## hexagonal ordered Ta0.5Nb0.5N (space group P-6m2), neutral Nb-on-Ta antisite defect (Nb_Ta), 48-atom supercell, referenced to the pure elements
AM05 results
remark: doubtful: it includes the strain energy of another functional's geometry
defect formation energy: -0.15 eV

## HfTh3Pd12 (space group P-3m1), neutral Th vacancy (site 1 of 2), 32-atom cell, from the pure elements
PET-OMat-S (machine-learned potential) results
defect formation energy: 4.47 eV

## trigonal NbS3SeTa (space group P3m1), neutral Nb monovacancy (V_Nb), 24-atom supercell, referenced to the pure elements
r²SCAN results
remark: doubtful: it includes the strain energy of another functional's geometry
defect formation energy: 5.95 eV

## orthorhombic CN2Nb3 (space group Amm2), neutral N-on-C antisite defect (N_C), 30-atom supercell, referenced to the pure elements
PET-MAD-S 1.6 (machine-learned potential) results
defect formation energy: -1.95 eV

## InGaAsSb (space group Pm), neutral As vacancy (next to 3 Ga and 1 In), 32-atom cell, from the pure elements
MS2 results
remark: doubtful: it includes the strain energy of another functional's geometry
defect formation energy: 2.54 eV

## tetragonal AlC2InTi6 (space group P4/mmm), neutral In interstitial (In_i), 30-atom supercell, referenced to the pure elements
DFT-LDA results
remark: doubtful: it includes the strain energy of another functional's geometry
defect formation energy: 3.68 eV

## orthorhombic MoO9Re2 (space group Cmmm), neutral O monovacancy (V_O) (site 3 of 4), 24-atom supercell, referenced to the pure elements
GGA-PBE results
remark: doubtful: it includes the strain energy of another functional's geometry
defect formation energy: 3.49 eV

## trigonal ordered AlAs0.5Sb0.5 (space group P3m1), neutral Al monovacancy (V_Al) (next to 1 As and 3 Sb), 36-atom supercell, referenced to the pure elements
GGA-PBE results
remark: doubtful
defect formation energy: 2.05 eV